- Si0.5Ge0.5(100)-(2×1), with one H on each dimer atom versus amorphous SiO2 with 4.1 OH per nm², initial uptake of methylsilane with no inhibitor, precursor at 10 Pa: transition-state theory on ωB97M-V//r²SCAN+rVV10 (no better than guessing on published processes) (remark: r2SCAN+rVV10 missed its lab check on sticking probabilities; first steps on ideal surfaces, not a film's selectivity; one patch of a glass that a learned potential made; the slab has a lower form; this approach missed its lab check on selectivity) log10 of the uptake rate on H-terminated SiGe over that on SiO2 (400 °C) -2.8, log10 of the uptake rate on H-terminated SiGe over that on SiO2 (500 °C) -2.2, log10 of the uptake rate on H-terminated SiGe over that on SiO2 (600 °C) -2.5